{"formula": "rhombohedral Ir3Mg4", "sg": "R-3m", "xc": "PET-OMat-S (machine-learned potential)", "remark": "doubtful: it relaxed to a cell whose proportions differ from the given one's by over 8%", "volume [Å³ per atom]": 17.1}
{"formula": "C23H11F5Te2S2", "sg": "P-1", "xc": "LDA", "volume [Å³ per atom]": 11.3}